Computed values

Within r2SCAN, a (11-20)-oriented NiFe surface in P-6m2 (4.9 Å thick) (remark: doubtful) is found to have a spin polarisation near the Fermi level of -50.11 %.

Within PBE+D2, a (001)-oriented MgMnGe surface in P4/nmm (19.3 Å thick) (remark: doubtful) is found to have a spin polarisation near the Fermi level of -24.26 %.

Within revPBE, IrPtAg2 in Pmm2 is found to have a spin polarisation near the Fermi level of -4.82 % and a largest spin moment on one atom of 0.190 μB.

Within PBE, a (001)-oriented slab of indium (≈13 Å thick, In → Ti substitution at the outermost In sites) is found to have a spin polarisation near the Fermi level of 17.70 % and a largest spin moment on one atom of 0.933 μB.

Mg3NiO4 in Pm-3m was studied in PBE (remark: not the ground state; doubtful), where its spin polarisation near the Fermi level equals -22.79 %.

Neutral Co_Sc (4-fold site) in ScCoTe in P-43m (24 atoms per supercell) was studied in PBEsol, where its spin polarisation near the Fermi level equals -11.80 %, its net spin moment of the cell equals 1.768 μB and its largest spin moment on one atom equals 1.553 μB.

a (110)-oriented RuFe2Pd surface in P4/mmm (6.3 Å thick) was studied in PBEsol (remark: not the ground state), where its spin polarisation near the Fermi level equals -7.45 % and its largest spin moment on one atom equals 3.055 μB.

A (111)-oriented slab of Ni3Fe (≈8 Å thick, Ni → Co substitution at the outermost Ni sites) was studied in r2SCAN (remark: doubtful), where its spin polarisation near the Fermi level equals -64.85 %.

Within PBEsol, a (11-20)-oriented CoNi surface in R-3m (4.9 Å thick) (remark: doubtful) is found to have a spin polarisation near the Fermi level of -74.67 %.

Within PBE, a (110)-oriented Fe3Co2Ni surface in P4/mmm (6.1 Å thick) (remark: doubtful) is found to have a spin polarisation near the Fermi level of -52.35 %.

Within PBEsol, Zn_Al (9-fold site) in Mn3Ir2Al3 in P-6m2 (doped with 16.7% zinc) (remark: doubtful: the average over energy may be far from the value at the Fermi level itself, and can even change the other way) is found to have a spin polarisation near the Fermi level of -14.38 %.

Fe_Cu (site 4 of 5) in Cu4Zn in P-6m2 (doped with 12.5% iron) was studied in rSCAN, where its spin polarisation near the Fermi level equals -22.94 %.

a (100)-oriented CeRuPO surface in P4/nmm (6.0 Å thick) was studied in PBEsol, where its spin polarisation near the Fermi level equals 60.19 % and its largest spin moment on one atom equals 0.418 μB.

Within PBE+D3(BJ), Zr_Ti in β-titanium trichloride in P6_3/mcm (doped with 16.7% zirconium) (remark: doubtful: the k-mesh, or the interpolation on it, may be too coarse) is found to have a spin polarisation near the Fermi level of 34.92 %, a net spin moment of the cell of 0.935 μB and a largest spin moment on one atom of 0.202 μB.

a (100)-oriented CoAgIr surface in Imm2 (4.0 Å thick) was studied in PBE (remark: doubtful), where its spin polarisation near the Fermi level equals -57.22 %.

Within PBEsol, LiGd3Ag4 in Im-3m is found to have a spin polarisation near the Fermi level of -47.49 % and a largest spin moment on one atom of 6.895 μB.